{"compound": "porous organosilicate glass (SiCOH) with two methyl groups to three Si (modelled as Si27C18O45H54)", "system": "one He atom", "method": "transition-state theory on rev-vdW-DF2 on r²SCAN+rVV10 geometries", "remark": "not checked against measurements; the glass is a bond-switching model; may be far too high, as there is hardly a barrier; uncertain by an order of magnitude or more; a real film may be far more permeable; in some cells the top is approximate, as no saddle converged", "log10 permeability in mol/(m s Pa) at 25 °C (dilute-gas limit, median of 5 cells)": -11.7, "log10 permeability in mol/(m s Pa) at 200 °C (dilute-gas limit, median of 5 cells)": -11.7, "log10 permeability in mol/(m s Pa) at 400 °C (dilute-gas limit, median of 5 cells)": -11.7}